With transition-state theory on HSE06-D3(BJ)//r2SCAN+rVV10, we obtain for the reaction Ga(CH3)3(g) + H* → Ga(CH3)2* + CH4(g) (exchange with a surface group; the two bonds swap partners) at a surface Si atom on H-terminated Si(001)-(2×1) (slab area 2.36 nm² per cell) (remark: not checked against measurements) a decadic logarithm of the rate of passage over the barrier (s⁻¹ per empty site) starting from gas at 1 Torr and 400 °C of -3.6, a decadic logarithm of the rate of passage over the barrier (s⁻¹ per empty site) starting from gas at 1 Torr and 600 °C of -2.5, a decadic logarithm of the rate of passage over the barrier (s⁻¹ per empty site) starting from gas at 1 Torr and 800 °C of -1.8, a decadic logarithm of the rate of passage over the barrier (s⁻¹ per empty site) starting from gas at 1 Torr and 1000 °C of -1.2, a log_10 k(400 °C) for barrier crossing by the adsorbed reactant (k in s⁻¹) of 3.9 and a log_10 k(600 °C) for barrier crossing by the adsorbed reactant (k in s⁻¹) of 5.7.
With transition-state theory on r2SCAN+rVV10, we obtain for the etch step (*O)2Si(OH)2 + HCOOH(g) → (*O)Si(OCHO)(OH)2 + *OH (HCOOH breaking the Si-O back bond; once the site has reacted with 1 H2O) on amorphous SiO₂ slab terminated with OH at an areal density of 4.1 nm⁻² (at the silicon atom originally bound to oxygen at 1.61, 1.63, 1.63 and 1.63 Å, with the 1.63 Å bond being cleaved, 1.45 nm² slab model) (remark: this method missed its lab check on barriers; one patch of a glass that a learned potential made; one site of one small amorphous model; the surface is metastable, as it has a lower form) a log base 10 of the number of barrier crossings per second per open site from the gas at 250 °C and 1 Torr of -4.6, a log base 10 of the number of barrier crossings per second per open site from the gas at 600 °C and 1 Torr of -2.4, a log10 of the forward rate constant (s⁻¹) at 25 °C, starting from the adsorbed reactant of -10.7, a log10 of the forward rate constant (s⁻¹) at 250 °C, starting from the adsorbed reactant of -0.9 and a log10 of the forward rate constant (s⁻¹) at 600 °C, starting from the adsorbed reactant of 4.3.